Simulation summary

VMo5Ni2 (space group P-4m2, tetragonal) by r2SCAN meta-GGA => bulk elastic modulus 255 GPa
Sr3ZnGa3Si2 (space group P-62m) by HISS => density of states within about 0.2 eV of the Fermi energy 0.226 states/eV per atom
K2HfCl2I4 (space group C2/m, monoclinic) by r²SCAN+D3(BJ)-ATM => calculated energy band gap 2.48 eV
YRh2Al2 (space group Fmmm) by r2SCAN meta-GGA => volume per atom 17.8 Å3/atom
WPt3 (space group I4/mmm, tetragonal) by rMS-RPBEl => formation energy -0.29 eV per atom
KAuH2 (space group R-3m) by DFT (PBEsol) => volume per atom 20.9 Å3/atom
SnHf2SiO8 (space group Cmmm, orthorhombic), in the unit cell of SnGe2SiO8 by r2SCAN meta-GGA => mean nearest-neighbour distance 1.812 Å, mean bond length between the Hf site and its 6 nearest neighbours 1.977 Å
Cu2SnSb (space group R3m, rhombohedral) by HSE06 hybrid DFT (remark: doubtful: it includes the strain energy of another functional's geometry) => formation energy 0.12 eV per atom
SnPbGe2 (space group Pmc21), +0.8% biaxial strain in the (001) plane by r2SCAN meta-GGA (remark: without LO-TO splitting) => maximum zone-center phonon frequency (no LO-TO splitting) 222 1/cm
GaAl6N3P4 (space group R3m, rhombohedral) by HSE06 hybrid DFT => calculated Eg (direct) 0.224 eV
TaNbWMo (space group I4/mmm), -0.5% biaxial strain in the (001) plane by r2SCAN meta-GGA => volume per atom 16.6 Å3/atom
CaCe2ZrO6 (space group R-3) by DFT (PBEsol) => density of states within about 0.2 eV of the Fermi energy 1.293 states/eV per atom, electron spin polarization in an energy window around EF 99.30 %, largest atomic spin magnetic moment 0.825 Bohr magnetons
CaCuMgSi2 (space group I-4m2, tetragonal), in the unit cell of CaAgMgSi2 by TPSS => density of states within about 0.2 eV of the Fermi energy 0.209 states/eV per atom
MgAg2SnS4 (space group I-42m, tetragonal) by TPSS => conduction-band effective mass 0.17 m0
InHCl (space group I4/mmm, tetragonal) by HISS => lowest zone-centre optic mode frequency (negative when imaginary) 28.24 1/cm
Ti2SiGeO8 (space group I-4m2, tetragonal) by r2SCAN meta-GGA => lowest zone-centre optic mode frequency (negative when imaginary) 134.3 1/cm, orientationally averaged electronic relative permittivity εr,∞ 5.442, n_avg (long-wavelength limit, mean over directions) 2.333, birefringence (ne − no) -0.012
Pt2Cd3 (space group P-3m1, trigonal) by DFT-LDA => volume per atom 18.7 Å3/atom
BaHOBr (space group P63mc, hexagonal) by SG4 (remark: without LO-TO splitting) => maximum zone-center phonon frequency (no LO-TO splitting) 3660 1/cm
LaTiPt2Ga (space group I-4m2, tetragonal) by DFT (PBEsol) => volume per atom 19.5 Å3/atom
Ca3Al (space group P-6m2, hexagonal) by LDA (VWN) => calculated energy band gap 0.00 eV
AgCd2AlS4 (space group I-42m) by PET-MAD-S 1.6 (machine-learned potential) (remark: without LO-TO splitting) => maximum zone-center phonon frequency (no LO-TO splitting) 427 1/cm
ordered Cs0.5Rb0.5Cl (space group P4/mmm, tetragonal) by DD-r²SCANH => calculated energy band gap 8.36 eV
HgZn3S3Te (space group P3m1) by r²SCAN+D4 => formation energy -0.67 eV per atom
PtAuAgZn (space group P4mm, tetragonal) by vdW-DF3-opt2 => formation energy -0.24 eV per atom